Computed values

compound, symmetry, case, theory, peak of the defect's emission [eV], defect's classical barrier to capture [eV]
Li2O, Pnma, As on O's site, "r²SCAN, against HSE06's band edges", 3.43, 2.77